DFT results

compound, system, functional, remark, "mean bond length in cation plane 1 from each surface, averaged over both sides [angstrom]", "mean bond length in cation plane 2 from each surface, averaged over both sides [angstrom]", "mean bond length in cation plane 3 from each surface, averaged over both sides [angstrom]", "mean bond length in cation plane 4 from each surface, averaged over both sides [angstrom]"
M-phase (P21/c) HfO2 (110) film with 8 layers of metal ions and vacuum on both sides, with 1 NH in place of 1 O per face in a 38 Å² surface unit cell, r2SCAN+rVV10, not checked against measurements, 2.074, 2.127, 2.119, 2.123